At the G0W0@ωB97X-D3(BJ)//ωB97X-D3(BJ) level, gaseous CHFBr2 (name: dibromofluoromethane) (remark: not checked against measurements) shows an ionization energy of occupied level 9, counted from the highest, degenerate levels grouped of 22.1 eV, an ionization energy of occupied level 10, counted from the highest, degenerate levels grouped of 25.2 eV, an ionization energy of occupied level 11, counted from the highest, degenerate levels grouped of 26.8 eV and an ionization energy of occupied level 12, counted from the highest, degenerate levels grouped of 38.9 eV.
At the G0W0@ωB97X-D3(BJ)//ωB97X-D3(BJ) level, gaseous B(OEt) (name: ethoxoboron) (remark: not checked against measurements) shows an ionization energy of occupied level 9, counted from the highest, degenerate levels grouped of 22.4 eV, an ionization energy of occupied level 10, counted from the highest, degenerate levels grouped of 25.6 eV and an ionization energy of occupied level 11, counted from the highest, degenerate levels grouped of 33.1 eV.
According to G0W0@ωB97X-D3(BJ)//ωB97X-D3(BJ), gaseous BF2(NH2) (name: aminodifluoroborane) (remark: not checked against measurements) has an ionization energy of occupied level 9, counted from the highest, degenerate levels grouped of 28.4 eV, an ionization energy of occupied level 10, counted from the highest, degenerate levels grouped of 37.5 eV and an ionization energy of occupied level 11, counted from the highest, degenerate levels grouped of 38.3 eV.